{"formula": "amorphous HfO2 between TiN(001) electrodes", "case": "interstitial H (1.6 Å into the amorphous HfO2 from the electrode's outer plane; nearest its centre are H at 0.0 Å, Ti at 1.8 Å and Hf at 2.0 Å) in a stack", "xc": "PBEsol on r²SCAN geometries", "remark": "atoms' shifts narrowly missed their lab check; one small model of the interface; the stack has a lower, rebuilt form; includes a wider rearrangement of the stack; atoms move off their sites", "defect-induced Ti 2p core-level binding-energy shift without final-state effects, for an individual atom 3.2 Å from the defect centre [eV]": 0.06, "defect-induced O 1s core-level binding-energy shift without final-state effects, for an individual atom 3.3 Å from the defect centre [eV]": 0.08, "defect-induced Ti 2p core-level binding-energy shift without final-state effects, for an individual atom 3.5 Å from the defect centre [eV]": 0.04, "defect-induced Ti 2p core-level binding-energy shift without final-state effects, for an individual atom 3.6 Å from the defect centre [eV]": 0.06}
{"formula": "orthorhombic Hf0.5Zr0.5O2 between TiN(111) electrodes", "case": "O on N's site (3.5 Å into the electrode from the electrode's outer plane that the polarization points towards; nearest its centre are O at 0.0 Å, Ti at 2.2 Å and Ti at 2.2 Å) in a stack", "xc": "PBEsol on r²SCAN geometries", "remark": "atoms' shifts narrowly missed their lab check; one small model of the interface; the stack's own moments are left out", "defect-induced initial-state Ti 2p binding-energy shift averaged over 6 atoms 2.2 Å from the defect center [eV]": -0.02, "defect-induced initial-state N 1s binding-energy shift averaged over 10 atoms 3.0 Å from the defect center [eV]": 0.02}